Task: estimate the RPBE result for Zr diffusion in the Σ9 symmetric tilt grain boundary of fcc Cu with (221) boundary plane and [1-10] tilt axis (remark: the same calculation in r2SCAN missed its lab check).
Answer: migration barrier of the pair of substitutional Zr and a vacancy on Cu sites (along [1-10]) 0.83 eV and migration barrier of the Zr interstitial or interstitialcy (along [11-4]) 0.95 eV